First-principles data

In2MgN4Sr2 (C2/m) by DFT (r2SCAN) → largest atomic magnetic moment 0.20 Bohr magnetons, saturation magnetization 0.00 T, energy of the lowest non-ferromagnetic order relative to the ferromagnetic state -212 meV per magnetic atom
InMg (I4_1/a), (100) surface plane by DFT (r2SCAN) → work function φ 3.9 eV
Co10Mo2ScTa2Zn5 (I4/mmm) by DFT (r2SCAN) (remark: the magnetic order is undecided) → net magnetic moment μ 0.1 Bohr magnetons per atom
NaYFe2C4 (Amm2) by DFT (r2SCAN) → net magnetic moment μ 0.5 Bohr magnetons per atom
CuScO (P-1), no spin by DFT (r2SCAN) → calculated band gap Eg 0.0 eV
SrScO (Cmcm) by DFT (PBEsol) (remark: the magnetic order is undecided) → net magnetic moment μ 0.1 Bohr magnetons per atom
AuIrO2 (R-3m), (0001) surface plane by DFT (r2SCAN) (remark: may be polar) → γ_surf 0.6 J/m2
CuLi4N2Ni (P-3m1) by DFT (r2SCAN) → bulk modulus B0 81 GPa
LiGdHfO4 (Pnma) by r2SCAN+rVV10 → volume per atom 13 Å^3/atom
FeP5Si3 (P1) by r2SCAN+rVV10 → ΔEf -0.2 eV per atom
InGaS3 (P61), (11-22) surface by r2SCAN+rVV10 (remark: perhaps lowered by a distortion) → γ_surf 0.6 J/m2
CaMnO3 (Pnma) by r2SCAN+U → net magnetic moment μ 0.0 Bohr magnetons per atom